Computed values

| formula | case | method | remark | result |
|---|---|---|---|---|
| a-Si:H supercell of composition H12Si108 (hydrogen atomic fraction 10%) | reaction Si-Si + H2 → Si-H + H-Si of one molecule with one Si-Si bond, at one 2.44 Å bond picked as typical, with the attacked Si bonded to 4 Si, and the leaving Si to 4 Si at angles of 99°, 107° and 132° to the bond, with the molecule beside it, before it reacts | r²SCAN+rVV10 | a learned potential made the glass | internuclear distance r(Si–Si), attacked atom to leaving atom 2.43 Å; distance of the molecule's attacking hydrogen atom from the attacked silicon atom 3.06 Å; internuclear distance r between the attacking and transferred H atoms of the molecule 0.76 Å; distance between the leaving-group silicon and the transferring hydrogen 5.62 Å |
| amorphous SiO_x network with stoichiometry x = 1.5 (represented by Si44O66) | reaction Si-Si + HF → Si-F + H-Si of one molecule with one Si-Si bond, at one 2.42 Å bond picked for a low transition state, with the attacked Si bonded to 2 O and 2 Si, and the leaving Si to 2 O and 2 Si at angles of 101°, 105° and 125° to the bond, with the molecule beside it, before it reacts | r²SCAN+rVV10 | the glass is a bond-switching model | internuclear distance r(Si–Si), attacked atom to leaving atom 2.42 Å; separation between the Si under attack and the incoming molecule's F 5.10 Å; separation between the incoming molecule's F and the transferred H 0.95 Å; distance between the leaving-group silicon and the transferring hydrogen 4.43 Å |
| non-crystalline SiC hydrogenated to 42 at.% H (cell formula Si40C44H60) | reaction Si-Si + NH3 → Si-NH2 + H-Si of one molecule with one Si-Si bond, at one 2.31 Å bond picked as typical, with the attacked Si bonded to 1 H, 2 C and 1 Si, and the leaving Si to 2 C and 2 Si at angles of 103°, 113° and 114° to the bond, with the molecule beside it, before it reacts | r²SCAN+rVV10 | the glass is a bond-switching model | internuclear distance r(Si–Si), attacked atom to leaving atom 2.31 Å; separation between the Si under attack and the incoming molecule's N 3.36 Å; separation between the incoming molecule's N and the transferred H 1.02 Å; distance between the leaving-group silicon and the transferring hydrogen 3.98 Å |